Computed values

We ran r2SCAN+rVV10 on orthorhombic CsFeSnTe3 in Fmmm, orthorhombic and found that its volume is 36.6 Å³/atom.
When Cs2BaBr4 in I-42d is calculated with r2SCAN+rVV10, the magnetic moment is 0.00 μB/atom.
We ran r2SCAN+rVV10 on orthorhombic CdMn3S4 in Pmn21, orthorhombic and found that its formation energy is -1.01 eV/atom.
We ran r2SCAN on tetragonal Ra2BaWO6 in I4/m, tetragonal and found that its magnetic moment is 0.00 μB/atom.
When rhombohedral ordered YAs0.25P0.75 in R-3m, rhombohedral is calculated with r2SCAN, the calculated band gap is 0.00 eV.
We ran r2SCAN on monoclinic ThHfPt2 in P21/m, monoclinic and found that its magnetic moment is 0.00 μB/atom.
When Tl2Pt3Se4 in Cmmm is calculated with r2SCAN+rVV10, the density is 10.60 g/cm³, the cohesive energy is 4.16 eV/atom and the states at Fermi level is 0.04 per eV per atom.
When HfV2 in R-3m is calculated with PBE, the density is 9.52 g/cm³, the energy above competing phases is 20 meV/atom, the cohesive energy is 5.71 eV/atom and the states at Fermi level is 1.98 per eV per atom. Experiment gives HfV2 (Laves C15, Fd-3m) a density of 9.3 g/cm³.
We ran r2SCAN+rVV10 on tetragonal ZnInTe2Br in I-42d, tetragonal and found that its calculated band gap is 1.71 eV.
When orthorhombic CuS2 (copper disulfide) in Pnnm, orthorhombic is calculated with PBE, the density is 4.23 g/cm³, the cohesive energy is 3.32 eV/atom and the states at Fermi level is 0.44 per eV per atom. Measurements on CuS2 (pyrite type, Pa-3) find a density of 4.24 g/cm³.
When Ba2Mg12Ru3Sn2 in R-3m is calculated with r2SCAN, the calculated band gap is 0.00 eV.
When orthorhombic MnI2 (manganese(II) iodide) in Pnnm, orthorhombic is calculated with r2SCAN+U, the largest altermagnetic splitting is 0.30 eV, the mean altermagnetic splitting is 0.045 eV and the lead of the best altermagnetic order over the best other is 9.1 meV per magnetic atom.